At the r2SCAN on HSE06 geometries level, a pair made of Ca on the Al site and Ca on the Al site in AlN (aluminium nitride) (charge 0, spin 1, about C1 symmetry, nucleus: Ca with 4 N at 2.18 to 2.25 Å, part of the defect, 2.21 Å from the atom with the most spin) (remark: the isotropic part lacks core polarization) shows an isotropic ⁴³Ca hyperfine coupling a of -5.41 MHz and an anisotropic ⁴³Ca hyperfine constant b (A∥ = a + 2b) of -4.18 MHz.